{"formula": "V₄MoP₅", "sg": "R-3m, No. 166", "case": "under 8 GPa pressure", "xc": "DFT-r2SCAN", "DOS near EF (about ±0.2 eV) [states/eV per atom]": 0.932}
{"formula": "Al₂In₄P₃As₃", "sg": "Cm, No. 8", "xc": "DFT-r2SCAN", "remark": "doubtful: it includes the strain energy of another functional's geometry", "formation energy from the elements [eV atom⁻¹]": -0.47}